Calculated properties

* pristine Si(100) in the p(2×2) asymmetric-dimer structure, one impact of a neutral 50 eV Ne atom, incident along the normal, on a line that passes 1.79 Å from Si at the top and 0.84 Å from Si 1.4 Å below the top, slab at 0 K: r2SCAN+rVV10 on r2SCAN geometries (remark: not checked against measurements; not converged with the k-mesh; one trajectory, not a mean) residual energy change of the relaxed slab with the Ne and everything it emitted, at rest, versus the pristine slab and the isolated projectile 9.47 eV